[HSE12s] VMoSiC3 (space group P3m1): density of states within about 0.2 eV of the Fermi energy = 0.357 states/eV per atom
[LDA (VWN)] iron monoboride (space group Pnma), NSP calculation: density of states within about 0.2 eV of the Fermi energy = 1.324 states/eV per atom
[GFN1-xTB (tight binding)] 1T-niobium disulfide, uniaxial ε_[11̄00] = +2.4%, ε⊥ = 0: density of states within about 0.2 eV of the Fermi energy = 1.155 states/eV per atom, average Fermi velocity = 1.958 10⁵ m/s, strain energy = 3.163 meV atom⁻¹, uniaxial stress (+ tensile, − compressive) = 2.457 GPa
[r²SCAN] RuIrNi₃Al₅ (space group P4mm), ε_biax = +3% in the (001) plane, all other strains zero: density of states within about 0.2 eV of the Fermi energy = 0.406 states/eV per atom, direction-averaged in-plane stress σip (positive for tension) = 10.83 GPa
[LDA] cubic lead cobalt tungstate: density of states within about 0.2 eV of the Fermi energy = 0.443 states/eV per atom, spin polarization P close to the Fermi level = -99.95 %, largest on-site spin moment = 2.543 μ_B
[PBEsol] PdTe2 (space group P-3m1): density of states within about 0.2 eV of the Fermi energy = 0.511 states/eV per atom, average Fermi velocity = 6.376 10⁵ m/s
[MS1] CrPt₆Sn (space group P4/mmm), constrained to the CrRh₆Sn lattice: density of states within about 0.2 eV of the Fermi energy = 0.764 states/eV per atom, spin polarization P close to the Fermi level = 50.72 %, largest on-site spin moment = 2.682 μ_B
[PBEsol] MgC₁₂, isolated sheet: density of states within about 0.2 eV of the Fermi energy = 0.141 states/eV per atom
[HSE06] TaVSi (space group P4/nmm): density of states within about 0.2 eV of the Fermi energy = 0.351 states/eV per atom
[rev-vdW-DF2] 1T-zirconium ditelluride: density of states within about 0.2 eV of the Fermi energy = 0.333 states/eV per atom, average Fermi velocity = 4.740 10⁵ m/s
[HISS] V6SnGe (space group Pm-3) (remark: doubtful: the cells may be in different spin or electronic states, so their differences needn't come from the stated change): density of states within about 0.2 eV of the Fermi energy = 0.668 states/eV per atom
[optB88-vdW] TaSn₂S₃Se₃ (space group P3m1): density of states within about 0.2 eV of the Fermi energy = 0.273 states/eV per atom
[TASK] Mn₇Ni (space group Im3̄m): density of states within about 0.2 eV of the Fermi energy = 0.840 states/eV per atom, spin polarization P close to the Fermi level = -10.93 %, largest on-site spin moment = 3.289 μ_B
[MGGAC] NbPt₂SSe₅ (space group P3m1): density of states within about 0.2 eV of the Fermi energy = 0.278 states/eV per atom
[optB86b-vdW] Ru₃PtGa₄ (space group R3̄m): density of states within about 0.2 eV of the Fermi energy = 0.317 states/eV per atom
[HSE12] NiPd₂Co (space group I4/mmm): density of states within about 0.2 eV of the Fermi energy = 0.276 states/eV per atom, spin polarization P close to the Fermi level = -29.36 %, largest on-site spin moment = 2.553 μ_B
[r²SCAN] CdSn₂HgSe₄ (space group P2/m): density of states within about 0.2 eV of the Fermi energy = 0.241 states/eV per atom
[optB86b-vdW] Mg₃Pd₄Ga₂ (space group P3̄m1), -2.4% isotropic strain within the (0001) plane: density of states within about 0.2 eV of the Fermi energy = 0.368 states/eV per atom
[rev-vdW-DF2] Hf₂TiSe₆ (space group C2/m), uniaxial strain ∥ [010]: -0.5%: density of states within about 0.2 eV of the Fermi energy = 0.162 states/eV per atom, strain energy = 0.226 meV atom⁻¹, uniaxial stress (+ tensile, − compressive) = -0.502 GPa
[PBEsol] Y₂Co₄Si₃P (space group P4mm), (101)-layered antiferromagnetic order: density of states within about 0.2 eV of the Fermi energy = 0.671 states/eV per atom, largest on-site spin moment = 0.000 μ_B, energy difference ΔE relative to the calculation started from ferromagnetic (FM) order = 1.68 meV per Co atom
[HSE06] AuCu I, uniaxial ε_[110] = +1.6%, ε⊥ = 0: density of states within about 0.2 eV of the Fermi energy = 0.246 states/eV per atom
[HSE06] nickel monosilicide (space group Pmmn), shear strain of +1.12% between the [001] and [010] directions: density of states within about 0.2 eV of the Fermi energy = 0.186 states/eV per atom, average Fermi velocity = 8.399 10⁵ m/s
[MS-B86bl] NbRu (space group P4/nmm): density of states within about 0.2 eV of the Fermi energy = 0.934 states/eV per atom
[BEEF-vdW] Sc₄PSe₃ (space group I4/mmm), constrained to the Sc₄AsSe₃ lattice: density of states within about 0.2 eV of the Fermi energy = 0.477 states/eV per atom